First-principles data

Q: What does r2SCAN give for a neutral vacant zirconium site in rhombohedral Hf3Zr3NbN8 (hafnium zirconium niobium nitride) (R-3m) (30-atom cell)?
A: The average outward displacement of the defect's nearest neighbors is 0.112 Å and the greatest distance moved by any host atom is 0.176 Å.

Q: What does r²SCAN+rVV10 give for neutral antisite tungsten on the selenium sublattice (site 1 of 3) in orthorhombic WMo3Se6Te2 (Imm2) (24-atom cell)?
A: The average outward displacement of the defect's nearest neighbors is -0.041 Å and the greatest distance moved by any host atom is 0.191 Å.

Q: What does r2SCAN give for a neutral Cu-on-Co antisite (next to 9 Co and 3 Cu) in Co2AgCu (Cm) (36-atom cell)?
A: The average outward displacement of the defect's nearest neighbors is 0.027 Å and the greatest distance moved by any host atom is 0.046 Å.

Q: What does r2SCAN give for a neutral vacant zinc site (site 3 of 5) in rhombohedral BeCd2Zn5Te8 (beryllium cadmium zinc telluride) (R3m) (48-atom cell)?
A: The average outward displacement of the defect's nearest neighbors is -0.140 Å and the greatest distance moved by any host atom is 0.290 Å.

Q: What does r2SCAN give for a neutral vacant sulfur site (next to 4 Cd) in orthorhombic Cd3ZnS2Te2 (Pmm2) (32-atom cell)?
A: The average outward displacement of the defect's nearest neighbors is -0.161 Å and the greatest distance moved by any host atom is 0.999 Å.

Task: estimate the r2SCAN result for a neutral vacant oxygen site (next to 3 Ga and 1 Mg) in monoclinic MgZnGa4O8 (magnesium zinc gallium oxide) (C2/m) (28-atom cell).
Answer: average outward displacement of the defect's nearest neighbors -0.036 Å and greatest distance moved by any host atom 0.214 Å

Task: estimate the rev-vdW-DF2 result for a neutral Sb-on-S antisite (site 1 of 2) in Sb6S2Se3Te4 (P1) (30-atom cell).
Answer: average outward displacement of the defect's nearest neighbors 0.068 Å and greatest distance moved by any host atom 0.260 Å

Q: What does PBEsol give for a neutral vacant iron site in rhombohedral intermetallic FeCo3 (R-3m) (36-atom cell)?
A: The average outward displacement of the defect's nearest neighbors is -0.039 Å and the greatest distance moved by any host atom is 0.056 Å.

Task: estimate the r2SCAN result for a neutral vacant platinum site in rhombohedral intermetallic Nb3Mo3PtAl (R3) (32-atom cell).
Answer: average outward displacement of the defect's nearest neighbors -0.032 Å and greatest distance moved by any host atom 0.211 Å

Q: What does r2SCAN give for neutral antisite zinc on the magnesium sublattice in tetragonal intermetallic MgPd5Zn2 (I4/mmm) (32-atom cell)?
A: The average outward displacement of the defect's nearest neighbors is -0.022 Å and the greatest distance moved by any host atom is 0.037 Å.

Task: estimate the PBEsol result for a neutral vacant germanium site (site 4 of 4) in monoclinic SnGe4Se4Te (Cm) (30-atom cell).
Answer: average outward displacement of the defect's nearest neighbors 0.082 Å and greatest distance moved by any host atom 0.160 Å

Task: estimate the r2SCAN result for a neutral vacant hafnium site (site 1 of 3) in monoclinic Hf5Te8 (hafnium telluride) (C2/m) (26-atom cell).
Answer: average outward displacement of the defect's nearest neighbors -0.040 Å and greatest distance moved by any host atom 0.136 Å